DFT-r2SCAN run on interstitial H in amorphous Ga-Zn-O with an Ga/Zn atomic ratio of 1/1, +1 charge, hydroxyl H on an O linked to Ga at 1.98 Å and Zn at 2.08, 2.25 Å, next O at 1.9 Å from H (remark: a learned potential made the glass; this method's wavenumbers just missed their lab check) finished: O-H stretching frequency in the harmonic approximation = 3393 cm^-1, d_O-H = 0.983 Å, Bader charge of H = 0.61 e
r2SCAN+rVV10 run on clean, dimerized Si0.5Ge0.5(100) with p(2x2) dimer buckling, O atom (in C5MoO5; bonded to C; one of 5 alike) of reacted Mo(CO)6 (split into C5MoO5 (on Ge and Si) and CO (on Si)), θ = 0.82 nm⁻² (remark: one random arrangement of the alloy; other products may be lower) finished: length of the O–C bond = 1.15 Å, height z (z = 0 at the top heavy atom of the adsorbate-free surface) = 1.9 Å